1. Ge-doped GaN (P63mc, 6.25% of Ga sites substituted, 2.7×10²¹ cm⁻³), periodic array of neutral dopants, at the undoped r2SCAN lattice, no spin-orbit coupling: LAK on r2SCAN geometries (remark: the same calculation in HSE06 missed its lab check) Burstein–Moss shift ΔE<sub>BM</sub> (undoped host, rigid bands, same electron concentration) 2.174 eV, rigid-band conductivity effective mass of the pure host at the same free-electron density 0.626 m_e, unscreened plasmon energy of the undoped host at matched electron density in the rigid-band approximation (RBA) 2.46 eV
2. GaAs (F-43m) with Ge on 3.12% of the As sites (6.9×10²⁰ cm⁻³), periodic array of neutral dopants, at the undoped r2SCAN lattice, no spin-orbit coupling: HSE06 on r2SCAN geometries (remark: this method missed its lab check) absorption-edge blueshift 0.358 eV, m*<sub>h</sub>,opt 0.396 m_e, unscreened plasma frequency 1.55 eV
3. Hf-doped β-Ga<sub>2</sub>O<sub>3</sub> (C2/m, 2.5% of Ga sites substituted, 9.5×10²⁰ cm⁻³), periodic array of neutral dopants, site beside 6 O, at the undoped r2SCAN lattice, no spin-orbit coupling: HSE06 on r2SCAN geometries (remark: this method missed its lab check) Burstein–Moss shift ΔE<sub>BM</sub> (undoped host, rigid bands, same electron concentration) 1.058 eV, rigid-band conductivity effective mass of the pure host at the same free-electron density 0.413 m_e, unscreened plasmon energy of the undoped host at matched electron density in the rigid-band approximation (RBA) 1.78 eV
4. InGaZnO<sub>4</sub> in the R3m structure with 11.1% Nb occupancy of the Zn positions (dopant density 1.4×10²¹ cm⁻³), crystal with Ga and Zn in separate layers, periodic array of neutral dopants, at the undoped r2SCAN lattice, no spin-orbit coupling: LAK on r2SCAN geometries (remark: the same calculation in HSE06 missed its lab check) Burstein–Moss shift ΔE<sub>BM</sub> (undoped host, rigid bands, same electron concentration) 1.323 eV, rigid-band conductivity effective mass of the pure host at the same free-electron density 0.466 m_e, unscreened plasmon energy of the undoped host at matched electron density in the rigid-band approximation (RBA) 2.01 eV
5. InGaZnO<sub>4</sub> in the R3m structure with 25% Lu occupancy of the Zn positions (dopant density 3.1×10²¹ cm⁻³), crystal with Ga and Zn in separate layers, periodic array of neutral dopants, at the undoped r2SCAN lattice, no spin-orbit coupling: HSE06 on r2SCAN geometries (remark: this method missed its lab check) Burstein–Moss shift ΔE<sub>BM</sub> (undoped host, rigid bands, same electron concentration) 2.012 eV, rigid-band conductivity effective mass of the pure host at the same free-electron density 0.637 m_e, unscreened plasmon energy of the undoped host at matched electron density in the rigid-band approximation (RBA) 2.58 eV
6. heavily tin-doped GaAs (F-43m, 1.4×10²¹ dopant atoms/cm³ on 6.25% of the gallium sites), periodic array of neutral dopants, at the undoped r2SCAN lattice, no spin-orbit coupling: HSE06 on r2SCAN geometries (remark: this method missed its lab check) Burstein–Moss shift ΔE<sub>BM</sub> (undoped host, rigid bands, same electron concentration) 0.907 eV, rigid-band conductivity effective mass of the pure host at the same free-electron density 0.235 m_e, unscreened plasmon energy of the undoped host at matched electron density in the rigid-band approximation (RBA) 2.84 eV
7. germanium (space group Fd-3m) with a substitutional phosphorus concentration of 1.4×10²¹ atoms/cm³ (3.12 at.%), periodic array of neutral dopants, at the undoped r2SCAN lattice, no spin-orbit coupling, conduction band edge taken at L: TASK on r2SCAN geometries (remark: the same calculation in HSE06 missed its lab check) Burstein–Moss shift ΔE<sub>BM</sub> (undoped host, rigid bands, same electron concentration) 0.694 eV, rigid-band conductivity effective mass of the pure host at the same free-electron density 0.194 m_e, unscreened plasmon energy of the undoped host at matched electron density in the rigid-band approximation (RBA) 3.11 eV
8. β-Ga2O3 (C2/m) with Ta on 1.67% of the Ga sites (6.3×10²⁰ cm⁻³), periodic array of neutral dopants, site beside 6 O, at the undoped r2SCAN lattice, no spin-orbit coupling: LAK on r2SCAN geometries (remark: the same calculation in HSE06 missed its lab check) Burstein–Moss shift ΔE<sub>BM</sub> (undoped host, rigid bands, same electron concentration) 0.828 eV, rigid-band conductivity effective mass of the pure host at the same free-electron density 0.393 m_e, unscreened plasmon energy of the undoped host at matched electron density in the rigid-band approximation (RBA) 1.49 eV
9. InAs (F-43m) with C on 3.7% of the As sites (6.6×10²⁰ cm⁻³), periodic array of neutral dopants, at the undoped r2SCAN+rVV10 lattice, no spin-orbit coupling: r2SCAN (remark: the same calculation in HSE06 missed its lab check) absorption-edge blueshift 0.305 eV, m*<sub>h</sub>,opt 0.494 m_e, unscreened plasma frequency 1.36 eV
10. SnO<sub>2</sub> (P42/mnm) with a substitutional fluorine concentration of 1.1×10²¹ cm⁻³ (2.08% of the oxygen positions), periodic array of neutral dopants, at the undoped r2SCAN lattice, no spin-orbit coupling: TASK on r2SCAN geometries (remark: the same calculation in HSE06 missed its lab check) Burstein–Moss shift ΔE<sub>BM</sub> (undoped host, rigid bands, same electron concentration) 1.405 eV, rigid-band conductivity effective mass of the pure host at the same free-electron density 0.414 m_e, unscreened plasmon energy of the undoped host at matched electron density in the rigid-band approximation (RBA) 1.96 eV
11. Al-doped Ge (Fd-3m, 6.8×10²⁰ cm⁻³, 1.56 at.% substitutional Al), periodic array of neutral dopants, at the undoped r2SCAN lattice, no spin-orbit coupling, conduction band edge taken at L: TASK on r2SCAN geometries (remark: the same calculation in HSE06 missed its lab check) optical gap widening in a charged cell of the undoped host with as many holes and a uniform negative background 0.678 eV, conductivity effective mass of the undoped host with an equal hole concentration in jellium 0.268 m_e, unscreened plasmon energy of the undoped host at matched hole density in a homogeneous neutralizing background 1.87 eV
12. Ge (Fd-3m) with Al on 1.85% of the Ge sites (8.1×10²⁰ cm⁻³), periodic array of neutral dopants, at the undoped r2SCAN lattice, no spin-orbit coupling, conduction band edge taken at L: r2SCAN (remark: the same calculation in HSE06 missed its lab check) band-filling shift of the absorption edge for as many holes in the rigid bands of the dopant-free host 0.677 eV, optical hole mass with E<sub>F</sub> shifted rigidly in the undoped host bands to give the same hole count 0.293 m_e, unscreened plasma energy of the undoped host in the rigid-band approximation at the same hole concentration 1.95 eV
13. ZnO (P63mc) with I on 6.25% of the O sites (2.6×10²¹ cm⁻³), periodic array of neutral dopants, at the undoped r2SCAN lattice, no spin-orbit coupling: TASK on r2SCAN geometries (remark: the same calculation in HSE06 missed its lab check) Burstein–Moss shift ΔE<sub>BM</sub> (undoped host, rigid bands, same electron concentration) 1.948 eV, rigid-band conductivity effective mass of the pure host at the same free-electron density 0.559 m_e, unscreened plasmon energy of the undoped host at matched electron density in the rigid-band approximation (RBA) 2.55 eV